- La4ZnAg2Ga in R3m, R3m configuration, 75% heteroatomic pairs: PET-OMAD-S (machine-learned potential) cell volume per atom 26.0 Å³/atom
- pyrochlore Y2Mo2O7, under uniaxial strain of +0.8% in the [001] direction: HSE06 total magnetic moment per atom 0.36 μ_B/atom
- RuCo2Ni2Si10 in R3m, biaxial ε_∥ = -2.4%, (0001) plane: HISS calculated E_gap 0.00 eV
- Sr4AuCd3 in Pmm2: SevenNet-0 (machine-learned potential) lowest zone-center optical phonon frequency (negative if imaginary) 25.70 1/cm
- BaLi4Sb2 in R-3m: r2SCAN harmonic mean of the directional hole effective masses 0.348 m0
- CsRb2ReO4 in P-421m: vdW-DF2 cell volume per atom 23.4 Å³/atom
- CdHfF6 in R-3, at 6 gigapascals: PBEsol cell volume per atom 13.2 Å³/atom
- TiRuNi2Si5 in P3m1: PET-OMat-S (machine-learned potential) cell volume per atom 14.3 Å³/atom
- FeGeAl in I4mm: HSE06 largest on-site spin moment 1.519 μB
- ordered HgBe2Se0.5Te2.5 in P3m1: HSE06 cell volume per atom 25.4 Å³/atom
- Cu2Ag in I4/mmm: PET-OMat-S (machine-learned potential) cell volume per atom 13.8 Å³/atom
- FeCo3Pd3 in Imm2, at 8 gigapascals: r2SCAN (remark: doubtful: the cell's symmetry or starting geometry may have kept it from a lower structure) total magnetic moment per atom 1.38 μ_B/atom